Task: estimate the r2SCAN result for YMgGe (P-62m).
Answer: total magnetic moment per atom 0.31 μB per atom

Q: What does r2SCAN give for BaSiO3 (Pnma)?
A: The total magnetic moment per atom is 0.00 μB per atom.

Task: estimate the PBE result for LiI (C2/c).
Answer: total magnetic moment per atom 0.00 μB per atom

Q: What does r2SCAN give for K3W4O12 (P4/mmm)?
A: The total magnetic moment per atom is 0.00 μB per atom.